DFT results

Compound & Space group & Case & Method & Remark & Theoretical band gap [eV] \\
\hline
Ba2Ge2As3P & C2 & - & CAM-B3LYP & - & 3.08 \\
Hf2Pd3In & P-3m1 & (10-10) surface, 12.0 Å film & hybrid DFT (HSE06) & - & 0.00 \\
Pd2Ni6N & - & (111) film, approximately 8 Å thick, indexed in the ordered unit cell, with V on the outermost Ni sites & hybrid DFT (HSE06) & - & 0.00 \\
MgY2S3 & I4/mmm & (001) surface, film 8.2 angstroms in thickness & hybrid DFT (HSE06) & - & 0.00 \\
VMo6 & R-3m & (10-11) surface, 11.2 Å film & DFT (r2SCAN) & - & 0.00 \\
Au2Al & - & (001) film, ~11 Å thick & DFT (PBEsol) & - & 0.00 \\
FrGaP & Immm & (100) surface, film 3.9 angstroms in thickness & hybrid DFT (HSE06) & - & 2.16 \\
Sc3SiSe2 & Immm & - & hybrid DFT (HSE06) & - & 0.00 \\
Y3MnAl3Ge2 & P-62m & (10-10) surface, film 6.0 angstroms in thickness & hybrid DFT (HSE06) & not the ground state & 0.00 \\
Ta4WRu & P4/mmm & (110) surface, film 4.5 angstroms in thickness & hybrid DFT (HSE06) & - & 0.00 \\
MnPt2Ni9 & - & (0001) film, slab thickness ca. 12 Å, Miller indices {111} in the underlying cubic lattice, Fe substitution at the outermost Ni positions & DFT (PBEsol) & - & 0.00 \\
La3Pd2CuAl3 & P-62m & (10-10) surface, film 12.5 angstroms in thickness & hybrid DFT (HSE06) & - & 0.00 \\